{"formula": "InGaZnO4 (amorphous, 6.9 surface OH per nm²)", "case": "Ga atom (in CH4GaO; bonded to C and O, and to 2 O of the surface) of the adsorbed product of the step O-GaMe2* + H2O → O-GaMe(OH)* + CH4 (earlier: GaMe3 binds at O-H and loses Me as CH4), areal coverage of 0.86 per square nanometer", "xc": "HSE06 ΔSCF on r2SCAN+rVV10 geometries", "remark": "not checked against measurements; one small patch, and a learned potential made the glass; the surface is metastable, as it has a lower form; the product may have lower forms", "Ga 2p3/2 CLS (ref. Ga bound to 3 C in GaMe3 gas) [eV]": -0.61}
{"formula": "low quartz (silica)", "case": "F-As pair (F_i–As_Si), charge +1, spin 1/2, about C1 symmetry, nucleus: F with 1 O at 1.93 Å, part of the defect and with the most spin", "xc": "HSE06 hybrid DFT", "N↑ − N↓ in the atom's Voronoi cell [electrons]": 0.535, "s contribution to the site's PAW-sphere spin magnetisation [electrons]": 0.008, "p-orbital spin population in the atom's PAW sphere [electrons]": 0.505}